1. (101) surface of α-cristobalite SiO2 with 4.9 Q³ silanols/nm², band of the O-H stretch of weakly hydrogen-bonded OH bonded to Si (one mode per cell) at the reacting site after the step O-HfCl3* + glycol → O-HfCl2(OCH2CH2OH)* + HCl (earlier: HfCl4 binds at O-H and loses Cl as HCl), 1.6 nm² cell: GGA-PBEsol (remark: another conformer than in r2SCAN+rVV10; the product may have lower forms) average length of the bonds undergoing the stretching vibration 0.979 Å